When Ga₄BP₅ (R3m, No. 160) is calculated with DFT-PBEsol, the electron effective mass m* is 0.24 m0. When the point defect Ge_As (next to 3 Ir and 6 Zr) in ZrIrAs (P31m, No. 157) (1 in 9) is calculated with DFT-PBEsol, the energy of substitution is -0.11 eV. We ran DFT-r2SCAN on a (100) slab of TiCoAl (I4mm, No. 107) (8.5 Å film) and found that its nearest-neighbor distance averaged over all atoms is 2.386 angstrom, its film thickness measured between the outermost atomic centers is 7.012 angstrom and its minimum distance between any two atoms is 2.256 angstrom. When a (010) film of SrTa₂O₆ (strontium metatantalate) (about 8 Å thick (on the ordered crystal's own axes)) is calculated with DFT (LDA), the E_vac − E_CBM is 3.22 eV. We ran r2SCAN+rVV10 on the (110) surface of TaW4Ir5 (P4/mmm) (5.9 Å film) and found that its average DOS within approximately ±0.2 eV of the Fermi level is 0.884 states/eV per atom. When the point defect Al_Zn in ordered Cs₂Cd₀.₅Zn₀.₅Pb (C2/m, No. 12) (1 in 4) is calculated with DFT-PBEsol, the energy of substitution is 0.38 eV. We ran PBEsol+D3(BJ) on a sheet of ordered In₀.₂₅Ga₀.₇₅Se₀.₇₅S₀.₂₅ (Pm, No. 6) (2 layers) (remark: doubtful) and found that its E_vac − E_CBM is 4.29 eV. When Hf3TiMo2C4N2 (C2) is calculated with DFT-PBEsol, the formation energy is -0.94 eV per atom. When a (111) slab of Ni₈N (Fm3̄m, No. 225) (12.3 Å film) is calculated with optPBE-vdW, the computed bandgap is 0.00 eV. We ran HISS on a sheet of In8Te2Se3S3 (Cm) (1 layer) and found that its computed smallest direct gap is 2.281 eV and its reciprocal of the direction-averaged inverse hole effective mass is 0.266 m0. We ran DFT (LDA) on the point defect Zr_Sc in MgScNiCu (F4̄3m, No. 216) (1 in 8) and found that its average DOS within approximately ±0.4 eV of the Fermi level is 0.669 states/eV per atom. We ran DFT-HSE06 on the point defect Ti_Hf (next to 4 C and 1 N) in Hf₈C₄N₃ (C2/m, No. 12) (1 in 16) and found that its average DOS within approximately ±0.4 eV of the Fermi level is 0.203 states/eV per atom. We ran DFT-HSE06 on a (100) slab of Y₃Ni₂Si₂ (Immm, No. 71) (8.0 Å film) (remark: doubtful: it includes the strain energy of another functional's geometry) and found that its E_surf is 1.57 J m-2. When the point defect P_Bi in FrRb₂Au₃Bi₂ (R3̄m, No. 166) (1 in 8) is calculated with r2SCAN50, the computed largest gap near EF is 3.532 eV and the computed gap between the highest occupied and lowest unoccupied levels is 3.532 eV. When a (110) slab of MgMnAu₂ (P4/mmm, No. 123) (11.3 Å film) is calculated with DFT (LDA) (remark: doubtful: it includes the strain energy of another functional's geometry), the E_surf is 1.26 J m-2. When a (010) slab of Cu₂CdGeSeTe₃ (Cm, No. 8) (12.8 Å film) is calculated with DFT-PBEsol, the computed bandgap is 0.45 eV. When a sheet of Mo₂ReS₅Te (Cm, No. 8) (2 layers) is calculated with vdW-DF-C09 (remark: doubtful), the vacuum work function is 4.77 eV. When D019 Ti₃In (P6₃/mmc, No. 194) is calculated with r2SCAN+rVV10, the average DOS within approximately ±0.4 eV of the Fermi level is 1.109 states/eV per atom. We ran DFT-PBEsol on Zn substituting for Si in α-cristobalite SiO2 (P41212) (1 in 8) and found that its energy of substitution is 9.30 eV. We ran MS-PBEl on the point defect Fe_Pd in A15 V₃Pd (25% Fe) and found that its average DOS within approximately ±0.4 eV of the Fermi level is 1.062 states/eV per atom. We ran HISS on a (110) slab of Sc₃PdAg₂ (P4/mmm, No. 123) (9.4 Å film) and found that its average DOS within approximately ±0.2 eV of the Fermi level is 0.664 states/eV per atom. When Ta₆Al₇ (R3̄m, No. 166) is calculated with EAM (force field), the incompressibility is 126 GPa. When ScBiO₄ (Cmmm, No. 65) is calculated with DFT-r2SCAN, the atomic volume is 12.9 Å³ per atom. When a (110) film of Zr₂FeIn (about 9 Å thick (on the ordered crystal's own axes), with Sn for the outermost In) is calculated with DFT-HSE06, the computed bandgap is 0.00 eV. When a (110) slab of IrCo₂Ga (F4̄3m, No. 216) (8.2 Å film) is calculated with vdW-DF, the vacuum work function is 4.73 eV. When the point defect Va_Br (q = 0) (23-fold site) in Sr₇H₁₂Br₂ (P6̄, No. 174) (63-atom cell, from the pure elements) is calculated with DFT-HSE06 (remark: doubtful: a label or description may not fit the structure that was computed), the defect formation energy is 4.06 eV. When Ba3Cu4Sb4 (C2/m) is calculated with r2SCAN+SOC, the average DOS within approximately ±0.4 eV of the Fermi level is 0.215 states/eV per atom. We ran HISS on a (110) slab of Y₃AgZn₂ (P4/mmm, No. 123) (10.0 Å film) and found that its average DOS within approximately ±0.2 eV of the Fermi level is 0.668 states/eV per atom. We ran mBEEF on the point defect Hf_Nb in NbRhNi₄ (F4̄3m, No. 216) (1 in 4) and found that its average DOS within approximately ±0.4 eV of the Fermi level is 1.031 states/eV per atom. We ran DFT-HSE06 on PrCu₉Cd₂ (P4/mbm, No. 127) and found that its computed bandgap is 0.00 eV. We ran HSE12s on the point defect Ni_Pd (q = 0) in PdNi₂InSb (P3m1, No. 156) (30-atom cell) and found that its average DOS within approximately ±0.4 eV of the Fermi level is 0.385 states/eV per atom. When YScSb₂ (P3̄m1, No. 164) is calculated with DFT-HSE06 (remark: doubtful: it includes the strain energy of another functional's geometry), the formation energy is -1.23 eV per atom.